At the LAK on r²SCAN geometries level, an O atom (bonded to 2 In and 1 Zn; 2.86 Å from the defect) at an O vacancy (charge 0; the missing O was bonded to 2 In and 1 Zn; nearest metals In at 1.7 Å, Zn at 2.0 Å, In at 2.2 Å, In at 3.1 Å and Zn at 3.8 Å) in amorphous In-Zn oxide (In:Zn = 1:1) (remark: such values missed their lab check; a learned potential made the glass) shows a ¹⁷O NMR quadrupolar coupling parameter C_Q of 5.35 MHz. At the LAK on r²SCAN geometries level, an O atom (bonded to 2 Ga and 1 Zn at 1.84 to 2.02 Å) in amorphous multicomponent oxide with In, Ga and Zn cations in a mole ratio of 1:4:1 (defect-free quenched configuration #1) (remark: such values missed their lab check; a learned potential made the glass) shows a ¹⁷O NMR quadrupolar coupling parameter C_Q of 4.52 MHz. According to r²SCAN, an O atom (bonded to 3 In and 1 Ga; to 2 In and 1 Ga without the defect; 2.56 Å from the defect) at an O vacancy (charge +2; the missing O was bonded to 1 In and 2 Ga; nearest metals In at 2.0 Å, Ga at 2.6 Å, Ga at 2.7 Å, Zn at 3.1 Å and Zn at 3.3 Å) in amorphous In-Ga-Zn oxide (In:Ga:Zn = 2:1:1) (remark: such values missed their lab check; a learned potential made the glass) has a ¹⁷O NMR quadrupolar coupling parameter C_Q of 2.82 MHz and a η_Q of 0.60. According to LAK on r²SCAN geometries, an O atom (bonded to 3 In and 1 Zn; 3.75 Å from the defect) at interstitial H (charge -1; as a hydroxyl; nearest metals Zn at 2.5 Å, Ga at 2.7 Å, Zn at 2.7 Å, In at 2.8 Å and Zn at 2.8 Å) in InGaZnO4 with an amorphous structure (remark: such values missed their lab check; a learned potential made the glass; metals trap two of the electrons, and in HSE06 such forms are almost never as stable as charge +1; includes a lasting rearrangement of the glass; the sign means little, as η is near 1) has a ¹⁷O NMR quadrupolar coupling parameter C_Q of -3.73 MHz.